First-principles data

At the ωB97M-V//r2SCAN+rVV10 level, the reaction aniline → NHPh* + H* (by N-H scission, opening one of the surface's Si-N bonds) on amorphous Si3N4 with 4.3 × 10¹⁴ F/cm² and 4.3 × 10¹⁴ NH/cm² (1.16 nm² supercell) (remark: not checked against measurements; its edge-sharing tetrahedra may be unusually reactive; one patch of a glass that a learned potential made; the slab has a lower form) shows a reaction energy (from the separated reactants to the adsorbed products) of -1.30 eV. According to r2SCAN ΔSCF on r2SCAN+rVV10 geometries, a Cl atom (bonded to Al, and to Si of the surface; one of 2 alike) of intact adsorbed AlCl3 on pristine CoSi2(111) terminated by a complete Si–Co–Si triple layer (adsorbed at a surface density of 0.91 × 10¹⁴ per cm²) (remark: not checked against measurements) has a core-level Cl 2p3/2 binding-energy shift (relative to Cl bonded to Al in gaseous AlCl3, after adding the adsorbate-free surface's work function) of -2.11 eV, an initial-state part of the Cl 2p3/2 shift (relative to Cl bonded to Al in gaseous AlCl3, after adding the adsorbate-free surface's work function) of 0.89 eV and a final-state (screening) part of the Cl 2p3/2 shift (relative to Cl bonded to Al in gaseous AlCl3, after adding the adsorbate-free surface's work function) of -3.00 eV. At the harmonic transition-state theory on optB88-vdW//rev-vdW-DF2 level, the reaction MoCpN(CO)* → MoCpN* + CO* on Mo(110) (remark: the same calculation in rev-vdW-DF2 missed its lab check on barriers) shows a log10 of the forward rate constant in s⁻¹ (200 °C) of 5.2, a log10 of the forward rate constant in s⁻¹ (300 °C) of 6.7, a log10 of the forward rate constant in s⁻¹ (400 °C) of 7.7 and a log10 of the backward rate constant in s⁻¹ (300 °C, per site at unit coverages) of 11.9. At the ωB97X-D3(BJ) level, an intermediate in the gas-phase formation of Sc(C2H5)Br2 and Zn(C2H5)Br from ScBr3 and Zn(C2H5)2 via ligand exchange (singlet state, off-pathway, with both old and new bonds present) shows a Zn-Br distance (bond that the reaction forms) of 2.71 Å and a Zn-Br Mayer bond order (bond that the reaction forms) of 0.28. According to ωB97M-V//r2SCAN+rVV10, CoCp(CO)2 adsorbed on bare Si(100), with buckled dimers (p(2×2)) (adsorbed as the whole molecule, 0.85 per square nanometre) (remark: the same calculation in r2SCAN+rVV10 missed its lab check; partly dissociated, with a bond stretched by over 18%) has an adsorption energy (negative if bound) of -2.08 eV. According to r2SCAN+rVV10, the removal of one surface atom as AlH(g) on aluminum (111) surface, bare before adsorption, with 7.3 × 10¹⁴ H atoms/cm² adsorbed (0.83 nm² surface cell) (remark: not checked against measurements; a rebuilt layer, which a real surface needn't reach; an upper bound) has a removal energy (at the easiest site found, with any ligands taken from the surface) of 3.69 eV. At the scalar-relativistic ωB97M-V level, an isolated pair of neutral Hf and Ir atoms (lowest electronic state found, classical scattering by the repulsive part of the potential, by centre-of-mass energy) (remark: not checked against measurements) shows a momentum-transfer cross section (at 100 eV) of 5.02 Å², a momentum-transfer cross section (at 300 eV) of 3.48 Å², a momentum-transfer cross section (at 1000 eV) of 2.13 Å² and a momentum-transfer cross section (at 3000 eV) of 1.27 Å². At the DFT (r2SCAN) level, cubic W (No. 229) (shear plane (112), shear direction [-1-11], remaining stresses zero) shows a distance between the W-W neighbours that the load stretches most (at 0% shear strain) of 3.167 Å, a distance between the W-W neighbours that the load stretches most (at 1.4% shear strain) of 3.187 Å, a distance between the W-W neighbours that the load stretches most (at 3.5% shear strain) of 3.219 Å, a distance between the W-W neighbours that the load stretches most (at 7% shear strain) of 3.275 Å, a distance between the W-W neighbours that the load stretches most (at 10.5% shear strain) of 3.335 Å and a distance between the W-W neighbours that the load stretches most (at 14% shear strain) of 3.397 Å. At the DD-r2SCAN level, C on O's site next to Si on Hf's site in HfO2 (Pca21) (in its lowest form at each charge) (remark: its two charges lie on unlike sites or axes; not checked against measurements) shows a transition level above valence band (+2/+1) of 3.43 eV, a pressure coefficient of the transition level's height above the valence band (+2/+1) of -3 meV/GPa and a pressure coefficient of the transition level's depth below the conduction band (+2/+1) of 15 meV/GPa. At the ωB97X-D3(BJ) level, the product complex of the gas-phase ligand exchange MoCl4 + Al(N(CH3)2)3 → Mo(N(CH3)2)Cl3 + Al(N(CH3)2)2Cl (S = 1) shows a Al-Cl distance (bond that the reaction forms) of 2.13 Å and a Al-Cl Mayer bond order (bond that the reaction forms) of 1.16. According to rev-vdW-DF2//r2SCAN+rVV10, the reaction O-H* + Hf(MeCp)2Me2 → O-Hf(MeCp)Me2* + MeCpH (Hf(MeCp)2Me2 = dimethylbis(methylcyclopentadienyl)hafnium) on SiOCH, modeled as methylated amorphous SiO2 with 2.8 Si-CH3 and 1.4 OH per nm² (1.45 nm² supercell) (remark: r2SCAN+rVV10 missed its lab check on barriers; one patch of a glass that a learned potential made; the slab may have a lower form) has an activation barrier (from the adsorbed state) of 1.29 eV and a transition-state energy (relative to the separated reactants) of 0.55 eV. At the DFT (r2SCAN) level, an In atom (bonded to 5 O and 1 H; to 6 O without the defect; 2.19 Å from the defect) at an O vacancy holding one H (charge +1; as H on metal; the missing O was bonded to 1 In and 2 Ga; nearest metals Ga at 1.8 Å, In at 2.2 Å, Ga at 2.9 Å, Ga at 3.4 Å and Ga at 3.6 Å) in a-InGaZnO (In:Ga:Zn = 2:3:1) (remark: such values missed their lab check, which had only other elements; a learned potential made the glass; includes a lasting rearrangement of the glass; the sign means little, as η is near 1) shows a quadrupole coupling C_Q of ¹¹⁵In of -155 MHz and a field-gradient asymmetry η of 0.91. At the HSE06 ΔSCF on r2SCAN+rVV10 geometries level, a surface Zr atom (bonded to 6 O, and to F of the adsorbate; 1.6 Å below the adsorbate-free surface's top heavy atom) beside reacted CF3COOH (split into C2F3O2 (on Zr) and H (on O)) on monoclinic ZrO2(-111) hydroxylated to 4.5 bridged OH groups/nm² (adsorbed at a surface density of 0.75 × 10¹⁴ per cm²) (remark: its lab check passed, but had no case like this; other products may be lower; less sure for a transition metal in a compound) shows a core-level Zr 3d5/2 binding-energy shift (relative to the substrate's own line) of -0.26 eV. According to rev-vdW-DF2//r2SCAN+rVV10, an inhibitor layer of (dimethylamino)trimethylsilane (bound by SiMe3(NMe2) + H* → SiC3H9* + C2H7N) on Cu native-oxide surrogate, Cu2O(100) with 5.6 bridging OH per square nanometer (1.43 nm² supercell) (remark: r2SCAN+rVV10 missed its lab check on layers' densities and losses) has a reaction energy per added molecule (from 0 to 0.7 per nm²) of -0.91 eV, a reaction energy per added molecule (from 0.7 to 1.4 per nm²) of -0.93 eV, a reaction energy per added molecule (from 1.4 to 2.1 per nm²) of -0.74 eV, a reaction energy per added molecule (from 2.1 to 2.8 per nm²) of -0.67 eV and a reaction energy per added molecule (from 2.8 to 3.5 per nm²) of 1.20 eV. According to ωB97M-V//ωB97X-D3(BJ), the dissociation of rearranged CHClBr2⁺ into CHBr2⁺ and Cl in the gas phase (remark: not checked against measurements) has a dissociation energy at 0 K of 1.11 eV. At the DFT (r2SCAN) level, a Zn atom (bonded to 4 O; 3.66 Å from the defect) at an O vacancy (charge 0; the missing O was bonded to 2 Ga and 1 Zn; nearest metals Zn at 1.6 Å, Ga at 1.6 Å, Ga at 2.7 Å, Zn at 3.7 Å and Ga at 3.7 Å) in a-GaZnO (Ga:Zn = 1:1) (remark: such values missed their lab check; a learned potential made the glass) shows a quadrupole coupling C_Q of ⁶⁷Zn of 13.1 MHz and a field-gradient asymmetry η of 0.47. According to PBEsol at r2SCAN's lattice, the vacancy-P pair (V(Zr)–P(Si)) in zircon (ZrSiO4) (defect charge -3, point group C2v) has a mean distance from P to 2 O neighbours (for the defect's P) of 1.509 Å. At the r2SCAN+rVV10 level, C substituting for N at the 180° domain wall on (10-10) in wurtzite AlN (IDB*-type zigzag wall, +4% biaxial c-plane strain, defect charge -1, wall area per defect 94 Å²) (remark: not checked against measurements; uncorrected for its images' field, which can attract the wall) shows a binding energy to the wall (positive if they attract) of 0.049 eV and a size of its energy difference between the two domains of 0.000 eV. At the optB86b-vdW level, an antiparallel bilayer of MoSe2 on WSe2 in AbA CbC stacking (sites lettered from the bottom, anions in capitals, strained to a common lattice) (remark: not checked against measurements) shows an electrostatic potential step (vacuum above minus below) of -38.0 mV, an interlayer shear mode of rigid layers of 11.2 cm-1 and an interlayer breathing mode of rigid layers of 24.9 cm-1. At the DFT (r2SCAN) level, Si-site-doped SiGe (F-43m) with 2.2×10²⁰ B atoms per cm³ (0.926% of that sublattice) (chemically ordered alloy, periodic neutral impurities, r2SCAN lattice of the undoped host, spin-orbit coupling neglected) (remark: not checked against measurements) shows a shift of the valence band edge on doping (aligned at the host's cores) of 0.026 eV, a spectral weight kept by the valence band edge of 100 %, a share of the valence band edge on B of 0.7 %, a shift of the conduction band edge on doping (aligned at the host's cores) of 0.018 eV, a spectral weight kept by the conduction band edge of 100 % and a share of the conduction band edge on B of 0.2 %. According to ωB97M-V//ωB97X-D3(BJ), the formation of the CBrI⁺/Br⁻ ion pair in electron collisions with free CBr2I molecules (remark: not checked against measurements) has a thermochemical threshold energy at 0 K of 7.59 eV. At the RPBE level, Co(0001) with Pd on 1/4 of the lattice sites of the first layer (remark: the added element's arrangement is assumed) shows a d-band centre of top-layer Co relative to the Fermi level of -1.40 eV and a d-band centre of top-layer Pd relative to the Fermi level of -2.59 eV. At the scalar-relativistic r2SCAN level, an isolated pair of neutral Au and Hg atoms (lowest electronic state found) shows a highest occupied orbital energy (1 Å apart) of -6.02 eV, a highest occupied orbital energy (1.1 Å apart) of -5.73 eV, a highest occupied orbital energy (1.2 Å apart) of -5.52 eV, a highest occupied orbital energy (1.3 Å apart) of -4.55 eV, a highest occupied orbital energy (1.4 Å apart) of -3.86 eV and a highest occupied orbital energy (1.5 Å apart) of -3.66 eV. According to DFT (r2SCAN), H_i in amorphous InGaZnO4 with a low mass density of 4.75 g/cm³ (in charge state +1, bonded as H–O(In)3 with O–In distances 2.20, 2.25, 2.34 Å, next O 2.34 Å from H) (remark: a learned potential made the glass; this method's wavenumbers just missed their lab check) has a harmonic O-H stretch wavenumber of 3650 cm-1, a O-H bond length of 0.972 Å and a Bader charge of H of 0.58 e.